PBE0-D3(BJ)/SMD//B3LYP-D4 gives the aqueous cleavage of the Si-O bond of SiF3-OSi(OH)2F (a cluster model of SiO2) by HF with H3O⁺ (3 further explicit waters, etchant at 1 mol/L, its parts already together, associative path) (remark: this method missed its lab check) a ΔG of the reactant complex vs. separated reactants (25 °C) of 22.6 kJ mol⁻¹, a ΔG‡(TS1) vs. separated reactants (Si–F formation + H transfer, 25 °C) of 44.8 kJ mol⁻¹, a G(first intermediate, adduct) − G(separated reactants) at 25 °C of 20.8 kJ mol⁻¹, a G_rel(TS2) at 25 °C (Si–O bond making, isolated reactants = 0) of 52.3 kJ mol⁻¹, a Gibbs free energy of the second intermediate (adduct) relative to the separated reactants at 25 °C of 45.6 kJ mol⁻¹ and a ΔG(INT3, adduct) vs. separated reactants at 25 °C of 39.2 kJ mol⁻¹. PBE0-D3(BJ)/SMD//B3LYP-D4 predicts that the aqueous cleavage of the Si-O bond of Si(CH3)3-OH (a cluster model of a low-k organosilicate) by F⁻ (3 further explicit waters, etchant at 1 mol/L, associative path) (remark: this method missed its lab check) has a ΔG of the reactant complex vs. separated reactants (25 °C) of 25.0 kJ mol⁻¹, a ΔG of TS1 for Si-F bond formation at 25 °C with respect to the separate reactants of 91.8 kJ mol⁻¹, a Gibbs free energy of the intermediate (adduct) relative to the separated reactants at 25 °C of 76.3 kJ mol⁻¹, a Gibbs free energy change ΔG on going from the separated reactants to the second TS (Si–O scission) at 25 °C of 98.6 kJ mol⁻¹ and a free energy of the product complex with respect to the isolated reactants at 25 °C of 70.8 kJ mol⁻¹. ωB97M-V/C-PCM//B3LYP-D4 predicts that the Si(NH2)3-N(SiH3)2 + H2O reaction in aqueous solution (H2PO4⁻-assisted Si–N cleavage, silicon nitride cluster model) (3 further explicit waters, etchant at 1 mol/L, associative path) (remark: this method missed its lab check) has a ΔG of the reactant complex vs. separated reactants (25 °C) of 34.8 kJ mol⁻¹, a ΔG of TS1 for Si-O bond formation at 25 °C with respect to the separate reactants of 76.6 kJ mol⁻¹, a G(first intermediate, adduct) − G(separated reactants) at 25 °C of 37.8 kJ mol⁻¹, a Gibbs free energy of the second intermediate (adduct) relative to the separated reactants at 25 °C of 13.3 kJ mol⁻¹, a ΔG‡ for H transfer via TS3 measured from the separated reactants at 25 °C of 43.4 kJ mol⁻¹ and a ΔG(INT3, adduct) vs. separated reactants at 25 °C of 38.9 kJ mol⁻¹. r²SCAN-D4/SMD//B3LYP-D4 predicts that aqueous-phase scission of the silicon–tin bond in Si(OH)3-SnH3 (a molecular model for SiGeSn) by the OH⁻ ion (3 further explicit waters, etchant at 1 mol/L, associative path) (remark: this method missed its lab check) has a ΔG of the reactant complex vs. separated reactants (25 °C) of -22.8 kJ mol⁻¹, a ΔG‡(TS1) vs. separated reactants (Si–O formation + H transfer, 25 °C) of 30.7 kJ mol⁻¹, a G(first intermediate, adduct) − G(separated reactants) at 25 °C of 6.0 kJ mol⁻¹, a Gibbs free energy change ΔG on going from the separated reactants to the second TS (Si–Sn scission) at 25 °C of 21.3 kJ mol⁻¹, a relative Gibbs energy ΔG of INT2 (bond cleaved, incoming group bound to the central atom, 25 °C, separated reactants as zero) of -92.3 kJ mol⁻¹ and a ΔG‡ for H transfer via TS3 measured from the separated reactants at 25 °C of -50.4 kJ mol⁻¹. LC-ωPBE-D3(BJ)/SMD//B3LYP-D4 predicts that the aqueous cleavage of the Si-O bond of Si(OSiH3)3-OSiH3 (a cluster model of SiO2) by F⁻ (3 further explicit waters, etchant at 1 mol/L, associative path) (remark: this method missed its lab check) has a ΔG of the reactant complex vs. separated reactants (25 °C) of 48.8 kJ mol⁻¹, a Gibbs free energy of the intermediate (adduct) relative to the separated reactants at 25 °C of 37.6 kJ mol⁻¹, a Gibbs free energy change ΔG on going from the separated reactants to the second TS (Si–O scission) at 25 °C of 89.7 kJ mol⁻¹ and a free energy of the product complex with respect to the isolated reactants at 25 °C of 46.6 kJ mol⁻¹. LC-ωPBE-D3(BJ)/SMD//B3LYP-D4 predicts that the aqueous cleavage of the Si-Si bond of Si(SiH3)(OH)2-SiH3 (a cluster model of silicon) by water (helped by ethylenediamine) (3 further explicit waters, etchant at 1 mol/L, associative path) (remark: this method missed its lab check) has a ΔG of the reactant complex vs. separated reactants (25 °C) of -3.1 kJ mol⁻¹, a free energy of TS1 with respect to the isolated reactants at 25 °C (Si–O formation with 2 H transfers) of 54.4 kJ mol⁻¹, a G(first intermediate, adduct) − G(separated reactants) at 25 °C of 34.4 kJ mol⁻¹, a Gibbs free energy of TS2 (Si–Si bond cleavage) relative to the separated reactants at 25 °C of 43.8 kJ mol⁻¹, a relative Gibbs energy ΔG of INT2 (bond cleaved, incoming group bound to the central atom, 25 °C, separated reactants as zero) of 12.6 kJ mol⁻¹ and a ΔG‡ for H transfer via TS3 measured from the separated reactants at 25 °C of 12.6 kJ mol⁻¹. LC-ωPBE-D3(BJ)/SMD//B3LYP-D4 predicts that the aqueous cleavage of the Ga-P bond of GaCl2(H2O)-PH2 (a cluster model of GaP) by acid hydrolysis with H3O⁺ (3 further explicit waters, etchant at 1 mol/L, hydrolysis) (remark: this method missed its lab check; includes the metal's uptake of water; the metal may hold too few waters) has a ΔG of the reactant complex vs. separated reactants (25 °C) of 24.7 kJ mol⁻¹, a free energy of TS1 (H transfer) relative to isolated reactants at 25 °C of 47.1 kJ mol⁻¹, a ΔG(intermediate) vs. separated reactants (bond intact, no new ligand on the metal except H2O, 25 °C) of 6.4 kJ mol⁻¹, a Gibbs free energy change ΔG on going from the separated reactants to the second TS (Ga–P scission) at 25 °C of 13.3 kJ mol⁻¹ and a free energy of the product complex with respect to the isolated reactants at 25 °C of 2.0 kJ mol⁻¹. r²SCAN-D4/SMD//B3LYP-D4 gives the Si–H bond-breaking reaction of silicon with HF in aqueous media (cluster model: Si(SiH3)2(OH)–H) (3 further explicit waters, etchant at 1 mol/L, associative path) (remark: this method missed its lab check) a ΔG of the reactant complex vs. separated reactants (25 °C) of 16.4 kJ mol⁻¹, a Gibbs free energy of the intermediate (adduct) relative to the separated reactants at 25 °C of 55.8 kJ mol⁻¹, a Gibbs energy change from the separated reactants to transition state 2 (Si–H bond scission accompanied by hydrogen transfer) at 25 °C of 48.6 kJ mol⁻¹ and a free energy of the product complex with respect to the isolated reactants at 25 °C of -69.4 kJ mol⁻¹. ωB97M-V/SMD//B3LYP-D4 predicts that the aqueous cleavage of the Hf-O bond of Hf(OH)3-OHf(OH)3 (a cluster model of HfO2) by oxalic acid (3 further explicit waters, etchant at 1 mol/L, a path on which the metal first binds the new group) (remark: this method missed its lab check; includes the metal's uptake of water; the metal may hold too few waters; forms with a further bridge, which can be much lower, were left out) has a ΔG of the reactant complex vs. separated reactants (25 °C) of -108.2 kJ mol⁻¹, a ΔG of TS1 for Hf-O bond formation at 25 °C with respect to the separate reactants of -95.5 kJ mol⁻¹, a free-energy difference at 25 °C (first intermediate, with the bond intact and a non-water entering group attached to the metal, minus separated reactants) of -136.4 kJ mol⁻¹, a G_rel(TS2) at 25 °C (Hf–O bond making, isolated reactants = 0) of -98.1 kJ mol⁻¹, a relative free energy of the bond-intact second intermediate bearing a new non-aqua ligand on the metal (25 °C, sum of isolated reactants set to zero) of -161.0 kJ mol⁻¹ and a free energy of the product complex with respect to the isolated reactants at 25 °C of -133.4 kJ mol⁻¹. ωB97M-V/C-PCM//B3LYP-D4 gives the Si–H cleavage reaction of Si(OH)3-H with OH⁻ in water (3 further explicit waters, etchant at 1 mol/L, associative path) (remark: this method missed its lab check) a ΔG of the reactant complex vs. separated reactants (25 °C) of -12.0 kJ mol⁻¹, a ΔG of TS1 for Si-O bond formation at 25 °C with respect to the separate reactants of 31.2 kJ mol⁻¹, a G(first intermediate, adduct) − G(separated reactants) at 25 °C of 5.7 kJ mol⁻¹, a Gibbs free energy change ΔG on going from the separated reactants to the second TS (Si–H scission) at 25 °C of 34.4 kJ mol⁻¹, a relative Gibbs energy ΔG of INT2 (bond cleaved, incoming group bound to the central atom, 25 °C, separated reactants as zero) of -4.4 kJ mol⁻¹ and a ΔG‡ for H transfer via TS3 measured from the separated reactants at 25 °C of 3.4 kJ mol⁻¹. ωB97M-V/SMD//B3LYP-D4 gives the aqueous cleavage of the In-N bond of In(OH)F(H2O)-NHIn(OH)2(H2O) (a cluster model of InN) by HF (3 further explicit waters, etchant at 1 mol/L, a path on which the metal first binds the new group) (remark: this method missed its lab check; includes the metal's uptake of water; the metal may hold too few waters; forms with a further bridge, which can be much lower, were left out) a ΔG of the reactant complex vs. separated reactants (25 °C) of -56.1 kJ mol⁻¹, a ΔG(TS1) vs. separated reactants (In-F forms, In-O breaks, 25 °C) of -22.0 kJ mol⁻¹, a Gibbs free energy of the intermediate (bond intact, new non-water ligand on the metal) relative to the separated reactants at 25 °C of -66.1 kJ mol⁻¹, a G(TS2) − G(separated reactants) for In–N bond breaking with H transfer at 25 °C of -6.5 kJ mol⁻¹ and a free energy of the product complex with respect to the isolated reactants at 25 °C of -66.1 kJ mol⁻¹. r²SCAN-D4/SMD//B3LYP-D4 gives aqueous-phase scission of the gallium–oxygen bond in GaF2(H2O)-OGa(OH)2(H2O) (a molecular model for Ga2O3) by the HF2⁻ ion (3 further explicit waters, etchant at 1 mol/L, a path on which the metal first binds the new group) (remark: this method missed its lab check; includes the metal's uptake of water; the metal may hold too few waters; forms with a further bridge, which can be much lower, were left out) a ΔG of the reactant complex vs. separated reactants (25 °C) of -23.4 kJ mol⁻¹, a ΔG‡(TS1) vs. separated reactants (Ga–F formation + H transfer, 25 °C) of -15.6 kJ mol⁻¹, a free-energy difference at 25 °C (first intermediate, with the bond intact and a non-water entering group attached to the metal, minus separated reactants) of -46.4 kJ mol⁻¹, a G_rel(TS2) at 25 °C (Ga–F bond making, isolated reactants = 0) of -29.2 kJ mol⁻¹, a relative free energy of the bond-intact second intermediate bearing a new non-aqua ligand on the metal (25 °C, sum of isolated reactants set to zero) of -68.4 kJ mol⁻¹ and a ΔG(TS3, Ga–O cleavage) vs. separated reactants at 25 °C of -37.2 kJ mol⁻¹. DLPNO-CCSD(T)/CBS//B3LYP-D4 plus ωB97M-V/SMD solvation gives the aqueous cleavage of the Si-N bond of Si(OH)3-NH2 (a cluster model of silicon nitride) by OH⁻ (no further explicit waters, etchant at 1 mol/L, associative path) (remark: this method missed its lab check; with so few waters the separated reactants lie too high, so the etchant seems too reactive) a ΔG of the reactant complex vs. separated reactants (25 °C) of -46.1 kJ mol⁻¹, a ΔG of TS1 for Si-O bond formation at 25 °C with respect to the separate reactants of 44.7 kJ mol⁻¹, a Gibbs free energy of the intermediate (adduct) relative to the separated reactants at 25 °C of -18.0 kJ mol⁻¹ and a free energy of the product complex with respect to the isolated reactants at 25 °C of -83.8 kJ mol⁻¹. ωB97M-V/SMD//B3LYP-D4 predicts that the aqueous oxidation of the Si-C bond of Si(OSiH3)3-CH3 (a cluster model of a low-k organosilicate) by HO2⁻ (3 further explicit waters, etchant at 1 mol/L, multistep oxidation) (remark: this method missed its lab check) has a ΔG of the reactant complex vs. separated reactants (25 °C) of 28.2 kJ mol⁻¹, a ΔG of TS1 for Si-O bond formation at 25 °C with respect to the separate reactants of 45.9 kJ mol⁻¹, a Gibbs free energy of the intermediate (adduct) relative to the separated reactants at 25 °C of 19.3 kJ mol⁻¹ and a free energy of the product complex with respect to the isolated reactants at 25 °C of -335.5 kJ mol⁻¹. r²SCAN-D4/SMD//B3LYP-D4 predicts that the aqueous etch step in which H2O, aided by the F⁻ ion, breaks the Si-Ge bond of the SiGe model cluster SiH2(GeH3)-GeH3 (3 further explicit waters, etchant at 1 mol/L, direct path with no adduct) (remark: this method missed its lab check) has a ΔG of the reactant complex vs. separated reactants (25 °C) of 29.5 kJ mol⁻¹, a Gibbs energy with respect to the infinitely separated reactants of the intermediate with the bond cleaved and a new group attached to the centre at 25 °C of 67.4 kJ mol⁻¹, a G_rel of the 2nd TS (H transfer, 25 °C, reference: reactants at infinite separation) of 71.1 kJ mol⁻¹ and a free energy of the product complex with respect to the isolated reactants at 25 °C of -28.8 kJ mol⁻¹. ωB97M-V/C-PCM//B3LYP-D4 predicts that the Zr–N bond-breaking step in wet etching of surface-oxidized zirconium nitride by aqueous H2O2 (Zr(OH)3-NHZr(OH)3 cluster, no O–O scission) (3 further explicit waters, etchant at 1 mol/L, a path on which the metal first binds the new group) (remark: this method missed its lab check; includes the metal's uptake of water; the metal may hold too few waters; forms with a further bridge, which can be much lower, were left out) has a ΔG of the reactant complex vs. separated reactants (25 °C) of -177.7 kJ mol⁻¹, a free-energy difference at 25 °C (first intermediate, with the bond intact and a non-water entering group attached to the metal, minus separated reactants) of -202.3 kJ mol⁻¹, a ΔG(TS2, 2 H transfers) vs. separated reactants at 25 °C of -130.8 kJ mol⁻¹, a relative free energy of the bond-intact second intermediate bearing a new non-aqua ligand on the metal (25 °C, sum of isolated reactants set to zero) of -201.6 kJ mol⁻¹, a ΔG of INT3 vs. separated reactants (bond intact, new ligand other than H2O on the metal, 25 °C) of -194.8 kJ mol⁻¹ and a free energy of the product complex with respect to the isolated reactants at 25 °C of -238.5 kJ mol⁻¹. LC-ωPBE-D3(BJ)/SMD//B3LYP-D4 gives the aqueous cleavage of the Zn-O bond of Zn(OH)(H2O)2-OGa(OH)2(H2O) (a cluster model of an oxide of In, Ga, Zn or Sn, such as IGZO or ITO) by F⁻ (3 further explicit waters, etchant at 1 mol/L, a path on which the metal first binds the new group) (remark: this method missed its lab check; includes the metal's uptake of water; the metal may hold too few waters; forms with a further bridge, which can be much lower, were left out) a ΔG of the reactant complex vs. separated reactants (25 °C) of 11.6 kJ mol⁻¹, a ΔG of TS1 for Zn-F bond formation at 25 °C with respect to the separate reactants of 32.8 kJ mol⁻¹, a Gibbs free energy of the intermediate (bond intact, new non-water ligand on the metal) relative to the separated reactants at 25 °C of 2.8 kJ mol⁻¹, a Gibbs free energy change ΔG on going from the separated reactants to the second TS (Zn–O scission) at 25 °C of 36.5 kJ mol⁻¹ and a free energy of the product complex with respect to the isolated reactants at 25 °C of 18.3 kJ mol⁻¹. ωB97M-V/SMD//B3LYP-D4 gives the aqueous oxidation of the Si-Si bond of SiH3-SiH3 (a cluster model of silicon) by H2SO5 (3 further explicit waters, etchant at 1 mol/L, its parts already together, one-step oxidation) (remark: this method missed its lab check) a ΔG of the reactant complex vs. separated reactants (25 °C) of 27.9 kJ mol⁻¹, a Gibbs energy of the transition state relative to the separated reactants (2 Si-O bonds form, Si-Si breaks, O-O breaks and 2 H transfers, 25 °C) of 136.2 kJ/mol and a free energy of the product complex with respect to the isolated reactants at 25 °C of -481.9 kJ mol⁻¹. r²SCAN-D4/SMD//B3LYP-D4 gives the aqueous cleavage of the Si-F bond of Si(OSiH3)3-F (a cluster model of fluorinated SiO2) by water (3 further explicit waters, in pure water, associative path) (remark: this method missed its lab check) a ΔG of the reactant complex vs. separated reactants (25 °C) of 20.3 kJ mol⁻¹, a ΔG of TS1 for Si-O bond formation at 25 °C with respect to the separate reactants of 45.2 kJ mol⁻¹, a G(first intermediate, adduct) − G(separated reactants) at 25 °C of 36.0 kJ mol⁻¹, a ΔG(TS2, 3 H transfers) vs. separated reactants at 25 °C of 44.8 kJ mol⁻¹, a Gibbs free energy of the second intermediate (adduct) relative to the separated reactants at 25 °C of 46.5 kJ mol⁻¹ and a ΔG(INT3, adduct) vs. separated reactants at 25 °C of 50.5 kJ mol⁻¹. DLPNO-CCSD(T)/CBS//B3LYP-D4 plus ωB97M-V/SMD solvation gives the aqueous cleavage of the Ge-Si bond of Ge(SiH3)(OH)2-SiH3 (a cluster model of SiGe) by F⁻ (no further explicit waters, etchant at 1 mol/L, associative path) (remark: this method missed its lab check; with so few waters the separated reactants lie too high, so the etchant seems too reactive) a ΔG of the reactant complex vs. separated reactants (25 °C) of -24.7 kJ mol⁻¹, a ΔG of TS1 for Ge-F bond formation at 25 °C with respect to the separate reactants of -11.7 kJ mol⁻¹, a G(first intermediate, adduct) − G(separated reactants) at 25 °C of -22.8 kJ mol⁻¹, a Gibbs free energy change ΔG on going from the separated reactants to the second TS (Ge–Si scission) at 25 °C of 46.9 kJ mol⁻¹, a relative Gibbs energy ΔG of INT2 (bond cleaved, incoming group bound to the central atom, 25 °C, separated reactants as zero) of 40.8 kJ mol⁻¹ and a ΔG‡ for H transfer via TS3 measured from the separated reactants at 25 °C of 52.7 kJ mol⁻¹. ωB97M-V/C-PCM//B3LYP-D4 gives the aqueous cleavage of the Si-Si bond of SiH2(OH)-SiH2PH2 (a cluster model of phosphorus-doped silicon) by OH⁻ (3 further explicit waters, etchant at 1 mol/L, associative path) (remark: this method missed its lab check) a ΔG of the reactant complex vs. separated reactants (25 °C) of -14.4 kJ mol⁻¹, a free energy of TS1 with respect to the isolated reactants at 25 °C (Si–O formation with 2 H transfers) of 31.4 kJ mol⁻¹, a G(first intermediate, adduct) − G(separated reactants) at 25 °C of 9.4 kJ mol⁻¹, a relative Gibbs energy ΔG of INT2 (bond cleaved, incoming group bound to the central atom, 25 °C, separated reactants as zero) of -25.7 kJ mol⁻¹, a ΔG‡ for H transfer via TS3 measured from the separated reactants at 25 °C of -15.8 kJ mol⁻¹ and a free energy of the product complex with respect to the isolated reactants at 25 °C of -107.9 kJ mol⁻¹. ωB97M-V/C-PCM//B3LYP-D4 gives the aqueous cleavage of the Si-Si bond of Si(OH)-Si under the dimer of a nine-atom cage cut from Si(100) and capped with H (a cluster model of silicon) by water (3 further explicit waters, in pure water, direct path with no adduct) (remark: this method missed its lab check) a ΔG of the reactant complex vs. separated reactants (25 °C) of 16.3 kJ mol⁻¹, a Gibbs energy change ΔG at 25 °C on going from the separate reactants to the first transition state (in which Si–O forms, Si–Si breaks and H is transferred) of 100.6 kJ mol⁻¹, a Gibbs energy with respect to the infinitely separated reactants of the intermediate with the bond cleaved and a new group attached to the centre at 25 °C of 92.6 kJ mol⁻¹, a ΔG(TS2, 2 H transfers) vs. separated reactants at 25 °C of 93.0 kJ mol⁻¹ and a free energy of the product complex with respect to the isolated reactants at 25 °C of -75.2 kJ mol⁻¹. LC-ωPBE-D3(BJ)/SMD//B3LYP-D4 predicts that the aqueous cleavage of the Ga-O bond of Ga(OH)2(H2O)-OIn(OH)2(H2O) (a cluster model of an oxide of In, Ga, Zn or Sn, such as IGZO or ITO) by F⁻ (3 further explicit waters, etchant at 1 mol/L, a path on which the metal first binds the new group) (remark: this method missed its lab check; includes the metal's uptake of water; the metal may hold too few waters; forms with a further bridge, which can be much lower, were left out) has a ΔG of the reactant complex vs. separated reactants (25 °C) of -14.6 kJ mol⁻¹, a ΔG of TS1 for Ga-F bond formation at 25 °C with respect to the separate reactants of 15.2 kJ mol⁻¹, a Gibbs free energy of the intermediate (bond intact, new non-water ligand on the metal) relative to the separated reactants at 25 °C of -9.9 kJ mol⁻¹, a Gibbs free energy change ΔG on going from the separated reactants to the second TS (Ga–O scission) at 25 °C of 7.0 kJ mol⁻¹ and a free energy of the product complex with respect to the isolated reactants at 25 °C of -4.5 kJ mol⁻¹. ωB97M-V/C-PCM//B3LYP-D4 gives the aqueous oxidation of the Ge-H bond of GeH(GeH3)2-H (a cluster model of germanium) by peracetic acid with HF (3 further explicit waters, etchant at 1 mol/L, its parts already together, one-step oxidation) (remark: this method missed its lab check) a ΔG of the reactant complex vs. separated reactants (25 °C) of 40.9 kJ mol⁻¹ and a free energy of the product complex with respect to the isolated reactants at 25 °C of -333.0 kJ mol⁻¹.